{"compound": "Fe2 O9 Pb1 Sr3", "space_group": "P-3m1", "method": "DFT (PBEsol)", "remark": "doubtful: it relaxed to a cell whose proportions differ from the given one's by over 8%", "speed of sound (shear waves, polycrystal) [km s⁻¹]": 2.979, "θ_D^el [K]": 419.3}
{"compound": "BaMnSi", "space_group": "P4/nmm", "method": "rVV10", "speed of sound (shear waves, polycrystal) [km s⁻¹]": 1.823, "θ_D^el [K]": 200.9}
{"compound": "As1 Ca4 Li2 Na2 P2 Sb1", "space_group": "Pm", "method": "PET-MAD-S 1.6 (machine-learned potential)", "speed of sound (shear waves, polycrystal) [km s⁻¹]": 2.873, "θ_D^el [K]": 319.4}
{"compound": "Ag2AlGaSe2Te2", "space_group": "C2", "method": "DFT (PBEsol)", "speed of sound (shear waves, polycrystal) [km s⁻¹]": 1.766, "θ_D^el [K]": 197.3}